DFT results

wurtzite AlN (P63mc), C on N's site next to a vacancy of N, charge -1, spin 1/2, about Cs symmetry, nucleus: Al with 4 N at 1.87 to 1.89 Å, 5.95 Å from the atom with the most spin by hybrid DFT (HSE06) (remark: the isotropic part lacks core polarization) -> isotropic ²⁷Al hyperfine coupling a 20.2 MHz, axial ²⁷Al hyperfine coupling b (A∥ = a + 2b) 1.71 MHz
alpha-Al2O3, O_{i}, charge -1, spin 1/2, about C2 symmetry, nucleus: Al with 6 O at 1.86 to 2.03 Å, 2.48 Å from the atom with the most spin, mean of 2 alike by r2SCAN on HSE06 geometries (remark: this charge is never the stable one; the isotropic part lacks core polarization) -> isotropic ²⁷Al hyperfine coupling a -6.60 MHz, axial ²⁷Al hyperfine coupling b (A∥ = a + 2b) 0.75 MHz